{"formula": "Ba₂Nb₁₅O₃₂", "sg": "R-3", "case": "(0001)-oriented surface", "xc": "RPBE", "energy of hydrogen adsorption with the revised Perdew–Burke–Ernzerhof (RPBE) functional [eV]": -0.99}